Q: What does r2SCAN give for monoclinic Sc2Pd2Si (C2/c, monoclinic)?
A: The shear modulus of elasticity is 44.6 GPa, the Young's modulus E is 120 GPa, the ν is 0.34, the density ρ is 6.35 g/cc, the B is 127 GPa and the universal anisotropy index A^U is 0.96.